At the transition-state theory on rev-vdW-DF2//r²SCAN+rVV10 (no better than guessing on published processes) level, the initial uptake of Hf(NO3)4 with no inhibitor on amorphous Si3N4 with 4.3 NH2 and 4.3 NH per 100 Å² versus amorphous SiO2 with 4.1 OH per 100 Å² (10 Pa precursor partial pressure) (remark: this method missed its lab check on sticking probabilities; first steps on ideal surfaces, not a film's selectivity; one patch of a glass that a learned potential made; the slab has a lower form; this approach missed its lab check on selectivity; uptake on Si3N4 may be too high) shows a decadic logarithm of the uptake rate ratio r(Si3N4)/r(SiO2) at 250 °C of 2.3 and a decadic logarithm of the uptake rate ratio r(Si3N4)/r(SiO2) at 350 °C of 1.7.